[PBEsol] Pb2GeSn in P-4m2: E_f = 0.2 eV per atom
[LDA] TiS₂ (titanium disulphide), two-dimensional crystal, two monolayers in the same orientation, sulfur above sulfur: DOS within ~0.2 eV of E_F = 0.163 states/eV per atom